DFT results

1. otherwise unpassivated Ge(001)-(2×1), reaction SiCl3* → SiCl2* + Cl* (decomposition of an adsorbed fragment; the group's Cl moves to a surface Ge atom that is bonded to its site, and its Si atom bonds to a surface Ge atom that is bonded to its site) at neighbouring atoms of two dimers in one row (Ge-SiCl3 and Ge-Cl), 2.56 nm² cell: r²SCAN+rVV10 (remark: this method missed its lab check on barriers; a state with two lone dangling bonds may have a lower, spin-polarized form) E_act 1.01 eV, reverse activation energy 0.61 eV
2. a-SiO₂ with 4.1 F/nm², etch step (*O)2SiF2 + Cl(g) → (*O)SiClF2 + *O• (Cl• breaking the Si-O back bond, from the Si side), at a site where one Si atom starts bonded to F at 1.56, F at 1.58, O at 1.60, O at 1.61 Å, 1.45 nm² cell: HSE06-D3(BJ)//r²SCAN+rVV10 with a ωB97M-V cluster correction (remark: r2SCAN+rVV10 missed its lab check on barriers; a lower path may exist; one patch of a glass that a learned potential made; one site of one small amorphous model; semilocal DFT tends to lower or remove radicals' barriers; the surface is metastable, as it has a lower form) E(TS) − E(adsorbed state) 1.94 eV, reverse activation energy 0.50 eV, overall energy barrier (largest energy rise from any state to any later state) 1.94 eV